Calculated properties

- non-crystalline InGaZnO4 formed by cooling at 3 kelvin per picosecond, O atom (bonded to 1 Ga and 3 Zn; 3.76 Å from the defect) at an O vacancy (charge +2; the missing O was bonded to 1 In, 1 Ga and 1 Zn; nearest metals Ga at 2.2 Å, In at 2.3 Å, Zn at 2.3 Å, Zn at 2.7 Å and Zn at 3.2 Å): DFT-r2SCAN (remark: not checked against measurements; a learned potential made the glass; without the cell's charged background, about 0.2 eV higher per unit of positive charge; with the core hole its sign may differ) initial-state O 1s binding-energy shift (relative to its element's mean in the defect-free film) 0.29 eV, initial-state O 1s binding-energy shift (relative to the same atom without the defect) 0.09 eV